Formula, Space group, Method, Average volume per atom [Å3/atom]
trigonal NaLiHfF6, P312, PET-OMat-S (machine-learned potential), 12.9